DFT results

Within r2SCAN+rVV10, tetrakis(tert-butoxo)hafnium adsorbed on a full inhibitor layer of 3-hexyne (bound by hexyne → C6H9* + ½ H2; 3.2 per nm²), less one molecule per cell, on bare (0001) face of ruthenium (in-plane cell area 1.57 nm²) is found to have a shortest Hf–H distance between the molecule and an inhibitor (Hf in the molecule, H in the inhibitor) of 3.07 angstrom, a Hf height of the precursor above the pristine layer's top heavy atom of 3.7 angstrom and an adsorbate net charge from Bader analysis of 0.01 e.
(cyclopentadienyl)tris(dimethylamido)hafnium adsorbed on a full inhibitor layer of butylamine (bound by BuNH2 + OH* → C4H10N* + H2O; 4.2 per nm²) on a-HfO2 (6.7 OH/nm²) (in-plane cell area 1.19 nm²) was studied in r2SCAN+rVV10 (remark: one patch of a glass that a learned potential made), where its shortest Hf–H distance between the molecule and an inhibitor (Hf in the molecule, H in the inhibitor) equals 3.31 angstrom, its Hf height of the precursor above the pristine layer's top heavy atom equals 1.7 angstrom and its adsorbate net charge from Bader analysis equals 0.01 e.
HfCl4 adsorbed on a full inhibitor layer of ethanol (bound by EtOH + OH* → C2H5O* + H2O; 4.7 per nm²) on a-Ta2O5 (4.7 OH/nm²) (in-plane cell area 1.27 nm²) was studied in r2SCAN+rVV10 (remark: one patch of a glass that a learned potential made; the slab has a lower form), where its shortest Hf–H distance between the molecule and an inhibitor (Hf in the molecule, H in the inhibitor) equals 3.34 angstrom, its Hf height of the precursor above the pristine layer's top heavy atom equals 1.5 angstrom and its adsorbate net charge from Bader analysis equals 0.01 e.
Within r2SCAN+rVV10, tetrakis(dimethylamido)hafnium adsorbed on a full inhibitor layer of ethanol (bound by EtOH + OH* → C2H5O* + H2O; 4.5 per nm²) on hydroxylated monoclinic ZrO2 (-111) surface with a bridging OH density of 4.5 nm⁻² (in-plane cell area 1.33 nm²) is found to have a shortest Hf–H distance between the molecule and an inhibitor (Hf in the molecule, H in the inhibitor) of 3.12 angstrom, a Hf height of the precursor above the pristine layer's top heavy atom of 3.0 angstrom and an adsorbate net charge from Bader analysis of 0.01 e.